Computed values

Task: estimate the r²SCAN+rVV10 on r²SCAN geometries result for interstitial Ir in a-Si:H with 10 at.% H (net charge -1, Fermi energy at midgap, cell average over ground-state sites) (remark: not checked against measurements; a learned potential made the glass; the glass settled further in some cells).
Answer: solution energy relative to bulk Ir -1.08 eV and E_sol (ref. free Ir atom) -8.65 eV

Q: What does DFT (r2SCAN) give for an extra Mg atom in amorphous TiB2 (relaxed from the largest voids, mean over sites) (remark: not checked against measurements; a learned potential made the glass; the glass settled further at some sites; an estimate, as the glass settled further at some sites)?
A: The solution energy relative to bulk Mg is 0.30 eV.

Q: What does RPBE on r²SCAN geometries give for Sn on C's site in Mo2C (Pbcn) (remark: not checked against measurements)?
A: The dissolution energy of Sn with bulk Sn and diamond as reference states is 7.41 eV.

Task: estimate the r²SCAN+rVV10 on rescaled r²SCAN geometries result for P bound to the Ti vacancy in tetragonal TiAl3 (I4/mmm, no. 139) (P coordination: 3 Ti + 9 Al, one Al shifted from Al site to Ti site, includes vacancy creation, reference states: gaseous P2 for P, pure element for removed Ti) (remark: not checked against measurements).
Answer: solution energy without ZPE correction 0.78 eV and energy of solution corrected for zero-point vibrations using r2SCAN frequencies 0.80 eV

Task: estimate the optB86b-vdW on r²SCAN geometries result for a Cd-on-N substitution (Cd_{N}) in tetragonal TiTaN2 (I41/amd, no. 141) (atomically ordered alloy) (remark: not checked against measurements).
Answer: Cd impurity formation energy, referenced to bulk Cd and N2 9.82 eV

Task: estimate the HSE06 on r²SCAN geometries result for an extra K atom in amorphous Sc2O3 (charge +1, Fermi level at mid-gap, mean over cells' lowest sites) (remark: not checked against measurements; a learned potential made the glass).
Answer: E_sol (ref. free K atom) -1.46 eV

Q: What does PBEsol on r²SCAN geometries give for interstitial Be in NbC (Fm-3m) (remark: not checked against measurements; the ideal crystal is unstable in this method)?
A: The solution energy of Be relative to bulk Be is 2.81 eV.

Task: estimate the RPBE on r²SCAN geometries result for a Sn-on-N substitution (Sn_{N}) in hexagonal VN (P-6m2, no. 187) (remark: not checked against measurements).
Answer: Sn impurity formation energy, referenced to bulk Sn and N2 11.59 eV

Q: What does PBEsol on r²SCAN geometries give for a single interstitial Zr atom in a-Zr41Si11N48 (optimized from starting points in the largest free-volume pockets, avg. over sites) (remark: not checked against measurements; a learned potential made the glass; the glass settled further at some sites)?
A: The solution energy relative to bulk Zr is -1.01 eV.

Q: What does DFT (r2SCAN) give for a Ni-on-Al substitution (Ni_{Al}) in cubic RhAl (Pm-3m, no. 221) (chemical potentials bounded by the elemental phases or spontaneous vacancy formation, competing compounds not considered) (remark: not checked against measurements)?
A: The solution energy of Ni under Rh-rich conditions, relative to bulk Ni is -0.29 eV and the solution energy of Ni under Al-rich conditions, relative to bulk Ni is 1.50 eV.

Q: What does r²SCAN+rVV10 give for one H2 molecule in Si52N56H16 model of Si-rich a-SiN:H with 13% hydrogen content (lowest-energy site in one cell, centered 2.09 Å from the nearest atom of the pristine glass, shortest H–H contact 2.10 Å) (remark: not checked against measurements; the glass is a bond-switching model)?
A: The gas insertion energy E_ins (w.r.t. the free gas, negative for binding) is 0.02 eV and the ZPE correction to E_sol is 0.09 eV.

Task: estimate the rev-vdW-DF2 on r²SCAN+rVV10 geometries result for one Xe atom in regular-density glassy SiO2 (structure created by bond switching) (min.-energy site, 1 cell, d(center–nearest atom) = 3.2 Å in pristine glass, min. contact d(Xe···O) = 3.27 Å) (remark: not checked against measurements; the glass is a bond-switching model).
Answer: gas insertion energy E_ins (w.r.t. the free gas, negative for binding) -0.21 eV

Task: estimate the optB86b-vdW on r²SCAN geometries result for an Y-on-Hf substitution (Y_{Hf}) in cubic HfC (Fm-3m, no. 225) (chemical potentials bounded by the elemental phases or spontaneous vacancy formation, competing compounds not considered) (remark: not checked against measurements).
Answer: solution energy of Y under Hf-rich conditions, relative to bulk Y 1.32 eV and solution energy of Y under C-rich conditions, relative to bulk Y -0.10 eV

Task: estimate the RPBE on r²SCAN geometries result for the Au interstitial (Au_{i}) in tetragonal Ta4N5 (I4/m, no. 87) (remark: not checked against measurements; a lower, disordered structure isn't counted).
Answer: solution energy of Au relative to bulk Au 6.09 eV

Task: estimate the DFT (r2SCAN) result for a single interstitial Ag atom in a-ZrSiO4 (net charge +2, Fermi energy at midgap, cell average over ground-state sites) (remark: not checked against measurements; a learned potential made the glass).
Answer: solution energy relative to bulk Ag 2.48 eV and E_sol (ref. free Ag atom) -0.39 eV

Task: estimate the DFT (r2SCAN) result for a single interstitial In atom in a-La2Si2O7 (net charge +2, Fermi energy at midgap, cell average over ground-state sites) (remark: not checked against measurements; a learned potential made the glass).
Answer: solution energy relative to bulk In 0.96 eV and E_sol (ref. free In atom) -1.44 eV

Q: What does optB86b-vdW on r²SCAN geometries give for a vanadium-on-Al substitution in cubic PtAl2 (Fm-3m, no. 225) (remark: not checked against measurements)?
A: The dissolution energy of V with elemental bulk V and Al as reference states is 1.63 eV.

Task: estimate the DD-PBE0 on r²SCAN geometries result for a single interstitial Hf atom in a-InGaZnO4 (net charge +4, Fermi energy at midgap, cell average over ground-state sites) (remark: not checked against measurements; a learned potential made the glass).
Answer: E_sol (ref. free Hf atom) -15.80 eV

Q: What does optB86b-vdW on r²SCAN geometries give for a Ge-on-O substitution (Ge_{O}) in tetragonal IrO2 (P42/mnm, no. 136) (remark: not checked against measurements)?
A: The Ge impurity formation energy, referenced to bulk Ge and O2 is 5.34 eV.

Task: estimate the PBEsol on r²SCAN geometries result for Hf on W's site in W2N (I41/amd) (remark: not checked against measurements; the host's order may not be its lowest).
Answer: dissolution energy of Hf with elemental bulk Hf and W as reference states -2.20 eV

Q: What does HSE06 on r²SCAN geometries give for an excess Rh atom in borophosphosilicate glass with B/Si = 3/14 and P/Si = 2/14 (in the 0 charge state, mean over the most stable site of each cell) (remark: not checked against measurements; the glass is a bond-switching model)?
A: The E_sol (ref. free Rh atom) is -1.41 eV.

Q: What does DD-PBE0 on r²SCAN geometries give for a single interstitial Ag atom in a-HfO2 (net charge +2, Fermi energy at midgap, cell average over ground-state sites) (remark: not checked against measurements; a learned potential made the glass; charge or spin leaves the guest in some cells; the glass settled further in some cells)?
A: The E_sol (ref. free Ag atom) is 0.87 eV.

Task: estimate the RPBE on r²SCAN geometries result for a Cd-on-vanadium substitution (Cd_{V}) in hexagonal V2AlC (P63/mmc, no. 194) (remark: not checked against measurements).
Answer: dissolution energy of Cd with elemental bulk Cd and V as reference states 3.91 eV

Task: estimate the DFT (r2SCAN) result for Br bound to the Al vacancy in cubic OsAl (Pm-3m, no. 221) (Br with 8 Os and 6 Al neighbors, incl. vacancy formation, μ_Br from HBr with H2 released, μ_Al from pure Al) (remark: not checked against measurements).
Answer: solution energy without ZPE correction 6.16 eV and zero-point-corrected energy of solution ΔE_sol 6.16 eV

Q: What does PBEsol on r²SCAN geometries give for a Sc-on-Si substitution (Sc_{Si}) in orthorhombic NiSi (Pnma, no. 62) (chemical potentials bounded by the elemental phases or spontaneous vacancy formation, competing compounds not considered) (remark: not checked against measurements)?
A: The solution energy of Sc under Ni-rich conditions, relative to bulk Sc is -0.82 eV and the solution energy of Sc under Si-rich conditions, relative to bulk Sc is 0.36 eV.

Q: What does PBEsol on r²SCAN geometries give for a Rh-on-P substitution (Rh_{P}) in hexagonal MoP (P-6m2, no. 187) (remark: not checked against measurements)?
A: The dissolution energy of Rh with elemental bulk Rh and P as reference states is 3.71 eV.

Task: estimate the RPBE on r²SCAN geometries result for a single interstitial La atom in a-TiSi (optimized from starting points in the largest free-volume pockets, avg. over sites) (remark: not checked against measurements; a learned potential made the glass).
Answer: solution energy relative to bulk La 0.82 eV

Q: What does RPBE on rescaled r²SCAN geometries give for the B interstitial (B_{i}) in tetragonal MoSi2 (I4/mmm, no. 139) (most favorable position, B surrounded by 4 Si and 4 Mo atoms, supplied by B2H6 decomposition with H2 evolution) (remark: not checked against measurements)?
A: The solution energy without ZPE correction is 2.18 eV and the energy of solution corrected for zero-point vibrations using r2SCAN frequencies is 1.87 eV.

Q: What does optB86b-vdW on r²SCAN geometries give for an Ir-on-Si substitution (Ir_{Si}) in cubic Ni3Si (Pm-3m, no. 221) (remark: not checked against measurements)?
A: The dissolution energy of Ir with elemental bulk Ir and Si as reference states is 2.83 eV.

Q: What does PBEsol on r²SCAN geometries give for a Ga-on-Nb substitution (Ga_{Nb}) in trigonal Nb2N (P-31m, no. 162) (remark: not checked against measurements)?
A: The dissolution energy of Ga with elemental bulk Ga and Nb as reference states is 2.27 eV.

Task: estimate the optB86b-vdW on r²SCAN geometries result for a Mg-on-Hf substitution (Mg_{Hf}) in cubic HfN (Fm-3m, no. 225) (remark: not checked against measurements).
Answer: dissolution energy of Mg with elemental bulk Mg and Hf as reference states 0.84 eV

Q: What does RPBE on rescaled r²SCAN geometries give for S trapped at a vacancy of Al in ScAl (Pm-3m) (S next to 1 Al and 4 Sc, including the vacancy's formation, S taken from S2 gas, removed Al referred to the pure element) (remark: not checked against measurements)?
A: The solution energy without ZPE correction is -0.85 eV and the energy of solution corrected for zero-point vibrations using r2SCAN frequencies is -0.82 eV.